Formula	Space group	System	Functional	Remark	Result	observed
PbS2	Pa-3	-	r2SCAN+rVV10	-	shear modulus 9 GPa; Young's modulus 24 GPa	-
Nb2CuBSe2	P3m1	spin-orbit: if heavy	linear response in r2SCAN	-	electron-phonon coupling λ 0.22	-
BaSO4	Pnma	element: O, hole: whole	HSE06, with a whole hole	-	first inflection of the O K edge in HSE06 534.7 eV; first peak of the O K edge in HSE06 537.2 eV; cross-section at the first peak of the O K edge in HSE06 1.895 Mb; tallest peak of the O K edge in HSE06 537.2 eV	-
AgNbO3	Pmc21	-	MS2	-	density 6.77 g/cm³	AgNbO3 (phase not stated): density 6.8 g/cm³ (theoretical (X-ray) density)
ScHf3N4	P4/nmm	-	DFT (LDA)	-	volume 11.1 Å³ per atom	-
HgSrBaGe	F-43m	start: HSE06	G₀W₀@HSE06	-	least direct gap by G0W0 from HSE06 0.69 eV; excess of the least direct gap over the band gap by G0W0 from HSE06 0.45 eV	-
palladosilicide (Pd2Si)	-	-	DFT (r2SCAN)	-	formation energy -0.68 eV per atom	formation enthalpy -240 kJ/mol, or -0.828 eV/atom (298 K)
Ga2Te5	P4/mcc	-	r2SCAN+rVV10	-	shear modulus 12 GPa; Young's modulus 31 GPa	-
ilmenite-type VCuO3	R-3	gap: G0W0, wavelength: 589, thickness: 30	r2SCAN+U with independent particles and G0W0's gap, where absorption reaches 1 per μm	by direct transitions alone, 0.08 eV above the indirect gap	photon energy at which absorption reaches 1 per μm 0.54 eV	-
Mg2RaP2	P-3m1	temperature: 300, grain: 50	Boltzmann equation in PET-MAD, on a structure that the potential relaxed and DFT didn't	-	mean lattice thermal conductivity at 300 K by the Boltzmann equation in a learned potential 4.17 W/(m K); lattice thermal conductivity in its best direction at 300 K by the Boltzmann equation in a learned potential 4.98 W/(m K); lattice thermal conductivity in its worst direction at 300 K by the Boltzmann equation in a learned potential 2.55 W/(m K); ratio of the best direction's lattice thermal conductivity to the worst's at 300 K by the Boltzmann equation in a learned potential 1.95; mean lattice thermal conductivity with one isotope of each element at 300 K by the Boltzmann equation in a learned potential 4.23 W/(m K); mean width of the phonons, as a share of their frequency, at 300 K by the Boltzmann equation in a learned potential 2.19 %	-
CdGaAlSiAs4	I-4	-	an optimally tuned hybrid (PBE-based)	-	tuned share of exact exchange at short range 26.9 %; spread of the Wannier function that it's tuned on 3.16 Å²	-
Mg8Ti3TaCO7N4	P3m1	-	DFT (r2SCAN)	-	width of the clear window above the lowest plasmon 0.00 eV; width of the hyperbolic range of photon energy 0.36 eV; chroma C* 9; lightness L* 37; redness a* 4; yellowness b* -8	-
SrIr2O4	P21/m	-	DFT (r2SCAN)	-	density 9.16 g/cm³; energy above competing phases 153 meV/atom; cohesive energy 5.28 eV/atom	-
CuCsO	I4/mmm	temperature: 300	Boltzmann equation in the hybrid HSE06	-	mean lattice thermal conductivity in HSE06 at 300 K 0.84 W/(m K); lattice thermal conductivity in its worst direction at 300 K by the Boltzmann equation in HSE06 0.83 W/(m K); ratio of the best direction's lattice thermal conductivity to the worst's at 300 K by the Boltzmann equation in HSE06 1.05; mean width of the phonons, as a share of their frequency, at 300 K by the Boltzmann equation in HSE06 4.75 %; share of the lattice thermal conductivity that is tunnelling between modes at 300 K by the Boltzmann equation in HSE06 17.61 %	-
Ti7La4Pb4O24 (102) surface	P1	-	DFT (r2SCAN)	-	surface energy 1.00 J/m²	-
Ga2Zr	Cmmm	-	DFT (r2SCAN)	-	bulk modulus 109 GPa	-